Compound  Space group  Method  Reflectance at 450 nm [%]  Reflectance at 550 nm [%]  Reflectance at 633 nm [%]  Reflectance at 650 nm [%]
BaAu$_{4}$Sn$_{4}$  C2/m  DFT (r2SCAN)  56  62  63  64
CaIn$_{2}$Bi$_{2}$  I4/mmm  r2SCAN+rVV10  59  53  57  58
Mg$_{3}$RhPd$_{2}$In$_{3}$  P$\bar{6}$2m  DFT (r2SCAN)  51  59  67  68
Y$_{3}$PtAu$_{2}$  P4/mmm  DFT (r2SCAN)  30  34  56  61